When In₄PAs₃ [R3̄m, #166] is calculated with MACE-MPA-0 (machine-learned potential) (remark: without LO-TO splitting), the maximum zone-center phonon frequency (no LO-TO splitting) is 185 1/cm. When TiAlV₂C₄ (titanium aluminum vanadium carbide) [P1̄, #2] is calculated with r2SCAN+rVV10, the average DOS within approximately ±0.4 eV of the Fermi level is 0.313 states/eV per atom. When hafnium incorporated on the scandium sublattice in Ca-Sc-Pt-Ga compound CaScPt₂Ga₂ [P3̄m1, #164] (1 in 6) is calculated with DFT (r2SCAN), the unit cell dimension a is 4.379 Å, the unit-cell parameter c is 6.981 Å, the mean distance between the dopant and its 12 nearest neighbours is 2.902 Å and the ΔV_atom/V_atom is 0.148 %. We ran r2SCAN+D3(BJ) on TaMo₂WSe₈ (tantalum molybdenum tungsten selenide) [Pmm2, #25] and found that its enthalpy of formation is -0.75 eV/atom. When In4PAsBiSb [Pm] is calculated with DFT (PBEsol), the polycrystalline transverse sound velocity is 1.836 km s⁻¹ and the Debye temperature from elastic constants is 194.2 K. We ran DFT (r2SCAN) on the (100) surface of Hf2TaNbGe2 [Immm] (5.7 Å film) and found that its average DOS within approximately ±0.2 eV of the Fermi level is 1.011 states/eV per atom. We ran N12 on antimony incorporated on the phosphorus sublattice (3-fold site) in In₃B₂P₂As₃ [Cm, #8] (1 in 6) and found that its average DOS within approximately ±0.4 eV of the Fermi level is 0.044 states/eV per atom. When MgAc₂O₄ (magnesium actinium oxide) [I4/mmm, #139] is calculated with PBEsol+SOC, the calculated largest energy gap near the Fermi level is 2.349 eV and the calculated gap between the highest occupied and lowest unoccupied levels is 2.349 eV. We ran r2SCAN+D3(BJ) on TiAg4 [Immm] and found that its average DOS within approximately ±0.4 eV of the Fermi level is 0.524 states/eV per atom. We ran DFT (r2SCAN) on a neutral Ag-on-Au antisite (13-fold site) in Au4Ag3Al [P4/mmm] (32-atom cell) and found that its average DOS within approximately ±0.4 eV of the Fermi level is 0.260 states/eV per atom. We ran DFT (PBEsol) on the (112̄0) face of CsBiSTe [R3m, #160] (13.0 Å film) and found that its surface energy is 0.27 J m-2. We ran hybrid DFT (HSE06) on a slab cut parallel to the (110) plane of Au-Al compound Au₂Al (about 10 Å thick, with Hg for the outermost Au) (remark: doubtful) and found that its average DOS within approximately ±0.2 eV of the Fermi level is 0.209 states/eV per atom. When the (101̄0) face of Mg₄Au₃As (magnesium gold arsenide) [R3̄m, #166] (5.3 Å film) is calculated with DFT (r2SCAN), the work function is 4.15 eV. We ran hybrid DFT (HSE06) on the (101̄0) face of Ti₂GaC MAX phase [P6₃/mmc, #194] (13.2 Å film) and found that its calculated bandgap energy is 0.00 eV. When SrMoO4 [P21/c] is calculated with r2SCAN+rVV10, the calculated largest energy gap near the Fermi level is 4.629 eV and the calculated gap between the highest occupied and lowest unoccupied levels is 4.629 eV. When a neutral palladium-on-gold antisite defect in Pd-Au-Ag compound PdAu₂Ag₅ [Pbam, #55] (32-atom cell, from the pure elements) is calculated with r2SCAN-L (remark: doubtful: it includes the strain energy of another functional's geometry), the formation energy is -0.07 eV. When the (100) face of La-Pd-Sn compound LaPdSn₂ [Cmcm, #63] (4.5 Å film) is calculated with DFT (PBEsol), the average DOS within approximately ±0.2 eV of the Fermi level is 0.902 states/eV per atom. We ran vdW-DF2 on the (010) face of KBa₂BiO₅ (potassium barium bismuth oxide) [Immm, #71] (12.9 Å film) and found that its EA is 3.68 eV. We ran DFT (r2SCAN) on the (112̄0) face of SrGeF₆ (strontium hexafluorogermanate) [R3̄m, #166] (7.1 Å film) and found that its ionization potential is 9.93 eV. We ran HISS on lanthanum incorporated on the barium sublattice in Ba-Au-Ag-Ga compound Ba₂Au₃AgGa₄ [C222, #21] (1 in 6) and found that its average DOS within approximately ±0.4 eV of the Fermi level is 0.436 states/eV per atom. We ran DFT (r2SCAN) on the (110) surface of SnTe3 [P4/mmm] (18.9 Å film) (remark: doubtful) and found that its surface energy is 0.13 J m-2. We ran DFT (PBEsol) on a slab cut parallel to the (110) plane of LaPtAs (lanthanum platinum arsenide) (about 7 Å thick (on the ordered crystal's own axes), with Gd for the outermost La) and found that its mean nearest-neighbour (NN) spacing is 2.622 Å, its distance between the outermost atomic planes is 6.214 Å and its shortest interatomic distance between a substituted site and the remainder of the film is 2.873 Å. We ran DFT (PBEsol) on the (112̄0) face of CaMg₂AsSb [P3m1, #156] (6.7 Å film) and found that its surface energy is 0.79 J m-2. We ran N12-SX on Ge substituting for P in a sheet of CaPS3 (1 in 6) and found that its total spin magnetic moment of the cell is 1 μB. When a neutral indium-site vacancy (6-fold site) in MgIn₅Se₈ (magnesium indium selenide) [I4̄m2, #119] (28-atom cell, from the pure elements) is calculated with DFT-LDA (remark: doubtful: it includes the strain energy of another functional's geometry), the formation energy is 2.43 eV. When a neutral aluminum-on-titanium antisite defect in TiMoAlN (titanium molybdenum aluminum nitride) [P3̄m1, #164] (32-atom cell) is calculated with hybrid DFT (HSE06), the average DOS within approximately ±0.4 eV of the Fermi level is 0.443 states/eV per atom. When the Nb-Rh-Co compound Nb₂RhCo [P4/mmm, #123] is calculated with DFT (PBEsol), the elastic modulus C33 is 381.1 GPa, the elastic modulus C44 is 106.0 GPa, the polycrystalline Poisson's ratio ν (Hill average) is 0.363, the longitudinal wave velocity of the polycrystalline aggregate is 5.746 km s⁻¹, the polycrystalline transverse sound velocity is 2.667 km s⁻¹ and the Debye temperature from elastic constants is 367.1 K. We ran optB88-vdW on the (100) face of InGaAl₃P₅ (indium gallium aluminum phosphide) [Imm2, #44] (7.8 Å film) and found that its EA is 4.27 eV. We ran r2SCAN+rVV10 on GeI2 [R-3m] and found that its unit cell dimension a is 4.222 Å and its unit-cell parameter c is 62.15 Å. We ran DFT-LDA on the (100) face of Li₂Ba₂ThS₅ (lithium barium thorium sulfide) [C2/m, #12] (12.0 Å film) and found that its calculated bandgap energy is 1.90 eV. We ran DFT (r2SCAN) on PdPt₂Sb₂ (palladium platinum antimonide) [R3̄m, #166] and found that its unit cell dimension a is 4.033 Å and its unit-cell parameter c is 21.25 Å. We ran DFT-LDA on a neutral copper-site vacancy (site 2 of 2) in AgCu₄F₈ (silver copper fluoride) [C2/m, #12] (26-atom cell, from the pure elements) (remark: doubtful: it includes the strain energy of another functional's geometry) and found that its formation energy is 1.63 eV.